First-principles data

formula	symmetry	functional	remark	formation energy [eV per atom]
rhombohedral PbB2SnO6	R-3	DFT-LDA	doubtful: it includes the strain energy of another functional's geometry	-2.26
orthorhombic Cs2Cu2SnTe4	C222	DFT (r2SCAN)	-	-0.58
tetragonal CdSnZn2Te4	I-4	DFT-LDA	-	-0.21
Zr2Mo2C3N	R-3m	hybrid DFT (HSE06)	doubtful: it includes the strain energy of another functional's geometry	-0.47